Task: estimate the r²SCAN result for the aluminum–vacancy pair moving on the scandium sublattice in cubic Sc2O3 in Ia-3 (path: the lowest for long-range travel, charge -3) (remark: a rival form or path lies close; the pair may not be bound; not checked against measurements).
Answer: migration volume (positive if pressure raises the barrier) 0.3 Å³, slope of the migration barrier with tensile biaxial strain in the (001) plane (minimum over orientations) -117 meV/%, slope of the migration barrier with tensile biaxial strain in the (001) plane (maximum over orientations) 122 meV/%, slope of the migration barrier with tensile strain under uniaxial stress along [110] (minimum over orientations) -90 meV/% and slope of the migration barrier with tensile strain under uniaxial stress along [110] (maximum over orientations) 82 meV/%

Task: estimate the HSE result for nickel hopping between interstitial positions in sinoite (Si2N2O) (path: the lowest for long-range travel along one line, charge +1) (remark: a rival form or path lies close; not checked against measurements).
Answer: migration volume (positive if pressure raises the barrier) 3.6 Å³

Task: estimate the r²SCAN result for In migration by the interstitial mechanism in CaF2 in Fm-3m (path: the lowest for long-range travel, charge +1) (remark: depends on the cell's size; a rival form or path lies close; not checked against measurements).
Answer: migration volume (positive if pressure raises the barrier) -0.4 Å³, slope of the migration barrier with tensile biaxial strain in the (001) plane (minimum over orientations) -44 meV/%, slope of the migration barrier with tensile biaxial strain in the (001) plane (maximum over orientations) 29 meV/%, slope of the migration barrier with tensile strain under uniaxial stress along [110] (minimum over orientations) -123 meV/% and slope of the migration barrier with tensile strain under uniaxial stress along [110] (maximum over orientations) 100 meV/%

Task: estimate the GGA-PBEsol result for hafnium hopping between interstitial positions in θ-Al2O3 in C2/m (path: the lowest for long-range travel along one line, charge +2) (remark: depends on the cell's size; a rival form or path lies close; not checked against measurements).
Answer: migration volume (positive if pressure raises the barrier) -5.7 Å³, slope of the migration barrier with tensile biaxial strain in the (001) plane -58 meV/% and slope of the migration barrier with tensile strain under uniaxial stress along [100] -111 meV/%

Task: estimate the GGA-PBEsol result for Ca migration by the vacancy mechanism in wurtzite BeO in P63mc (path: the lowest for long-range travel within one plane, on Be's site, paired with a vacancy of Be, charge -2) (remark: a rival form or path lies close; not checked against measurements).
Answer: migration volume (positive if pressure raises the barrier) 1.1 Å³, slope of the migration barrier with tensile biaxial strain in the (001) plane 11 meV/%, slope of the migration barrier with tensile strain under uniaxial stress along [100] (minimum over orientations) -33 meV/% and slope of the migration barrier with tensile strain under uniaxial stress along [100] (maximum over orientations) 78 meV/%